Calculated properties

Cl–H bond cleavage in adsorbed HCl, leaving Cl* and H*, on Ti5Si3(0001) with mixed Si/Ti termination
functional: r2SCAN+rVV10//rev-vdW-DF2
remark: not checked against measurements; run without spin, with rev-vdW-DF2's change with spin added; the program warned about an electronic state
energy change of the surface reaction, each species adsorbed on its own: -3.88 eV

formation of Ta(CH3)2(NH)Cl2* and CH4* from Ta(CH3)3(NH)Cl2* and H* on the nitrogen-terminated (10-11) facet of ε-TaN
functional: rev-vdW-DF2
remark: this method puts whole depositions too far uphill
energy change of the surface reaction, each species adsorbed on its own: -0.93 eV

otherwise clean Si(001)-(2×1) with one subsurface P atom directly below the reaction site, reaction SiH2Cl* → SiHCl* + H* (decomposition of an adsorbed fragment; the group's H moves to a surface Si atom that is three or more bonds from its site, and its Si atom bonds to a surface Si atom that is two bonds from its site) at the two atoms of one dimer (Si-SiH2Cl and Si-Cl), 2.36 nm² cell
functional: RPBE//r2SCAN+rVV10
remark: not checked against measurements; a bare dimer is flat rather than buckled in some state; its electronic state is in doubt; the reference surface relaxed to a lower form
reaction energy (ΔE_rxn): -0.04 eV

HfAl2O5 in the amorphous state, reaction Hf-O + NH3 → Hf-NH2 + H-O of one molecule with one Hf-O bond, at one 2.07 Å bond picked as typical, with the attacked Hf bonded to 7 O, and the leaving O to 1 Al and 2 Hf at angles of 109° and 114° to the bond
functional: PBE0-D3(BJ) on r2SCAN+rVV10 geometries
remark: the same calculation in r2SCAN+rVV10 missed its lab check on reaction energies; a learned potential made the glass; other bonds change too; the search is unsure in glasses with a metal; the molecule splits at another bond first; the attacked bond doesn't fully break
E(product) − E(empty glass) − E(free molecule): 1.70 eV

Al(Me-amd)(CH3)(ads) → Al(CH3)(ads) + Me-amd(ads) on Al-terminated Ni2Al3(10-11), Me-amd: N,N'-dimethylacetamidinate
functional: optB88-vdW//rev-vdW-DF2
remark: this method puts whole depositions too far uphill
energy change of the surface reaction, each species adsorbed on its own: 0.08 eV

GaN (10-10) surface, no adsorbates, etch step *GaCl + Cl2(g) → *GaCl-Cl + Cl (on 1 N), where Cl is shared with Ga (Cl2 splitting its Cl-Cl bond; once the site has reacted with 1 Cl2), 0.99 nm² cell
functional: ωB97M-V//r2SCAN+rVV10
remark: not checked against measurements; other bonds change too; the product is barely a minimum; the product isn't quite the equation's
energy change from the separated reactants to the product: -2.40 eV

bare r-TiO2(110) (r = rutile), ligand transfer O* + PCl3 → O-PCl2* + Cl*, which hands Cl to a top Ti atom (originally bonded to 5 O), 1.15 nm² cell
functional: r2SCAN+rVV10
remark: not checked against measurements; its electronic state is in doubt; other bonds change too; sensitive to the slab's thickness
energy change from the separated reactants to the product: -1.49 eV

dissociation of adsorbed C2H5 into adsorbed CH3CH and H on Si/Ti-terminated C54 TiSi2(131) (a < b < c setting)
functional: rev-vdW-DF2
remark: not checked against measurements
energy change of the surface reaction, each species adsorbed on its own: -0.10 eV

formation of COOH* and H* from HCOOH* on the Ir(211) slab with EtCp preadsorbed at a surface density of 1.6 nm⁻², 1.82 nm² cell
functional: optB88-vdW//rev-vdW-DF2
remark: not checked against measurements
energy change of the surface reaction, each species adsorbed on its own: -0.97 eV

*CHOH → *HCO + *H on the Hf/N-terminated HfN(100) facet
functional: r2SCAN+rVV10//rev-vdW-DF2
remark: not checked against measurements
energy change of the surface reaction, each species adsorbed on its own: -1.54 eV

amorphous Si3N4 with 4.3 NH2 and 4.3 NH per nm², etch step (*N)3SiF + HCl(g) → (*N)2SiClF + *NH (HCl breaking the Si-N back bond), at the Si that starts bonded to F at 1.61, N at 1.74, N at 1.74 and N at 1.75 Å, whose 1.74 Å bond breaks, 1.16 nm² cell
functional: RPBE//r2SCAN+rVV10
remark: not checked against measurements; its edge-sharing tetrahedra may be unusually reactive; one patch of a glass that a learned potential made; one site of one small amorphous model; the surface is metastable, as it has a lower form
E_rxn (product minus isolated reactants): 0.25 eV

formation of N2* and O* from N2O* on the Rh(111) slab with EtCp preadsorbed at a surface density of 1.9 nm⁻², 1.57 nm² cell
functional: optB88-vdW//rev-vdW-DF2
remark: not checked against measurements
energy change of the surface reaction, each species adsorbed on its own: -2.26 eV

splitting of surface-bound CCHCHCHCHC into 2 surface-bound CHCHC fragments on silicon-terminated Mo5Si3(110)
functional: r2SCAN+rVV10//rev-vdW-DF2
remark: not checked against measurements
energy change of the surface reaction, each species adsorbed on its own: 0.56 eV

F-covered monoclinic ZrO2(-111), 18.0 F atoms/nm², ligand transfer F* + SOCl2 → Cl* + SOFCl, which hands Cl to a top Zr atom (originally bonded to 5 F and 3 O), 1.33 nm² cell
functional: RPBE//r2SCAN+rVV10
remark: not checked against measurements; other bonds change too; the ligand ends on another atom; the starting site has a lower form; the surface is metastable, as it has a lower form
overall reaction energy, separated reactants to separated products: 0.61 eV

the reaction SiBrCH3* → CH3* + SiBr* on Si-terminated HfSi(210) (axes b < c < a)
functional: optB88-vdW//rev-vdW-DF2
remark: not checked against measurements
energy change of the surface reaction, each species adsorbed on its own: 0.79 eV

Al3O3N in the amorphous state, reaction Al-N + H2 → Al-H + H-N of one molecule with one Al-N bond, at one 2.04 Å bond picked for a low transition state, with the attacked Al bonded to 1 O and 3 N, and the leaving N to 4 Al at angles of 107°, 110° and 112° to the bond
functional: rev-vdW-DF2 on r2SCAN+rVV10 geometries
remark: the same calculation in r2SCAN+rVV10 missed its lab check on reaction energies; a learned potential made the glass; the search is unsure in glasses with a metal
E(product) − E(empty glass) − E(free molecule): 0.54 eV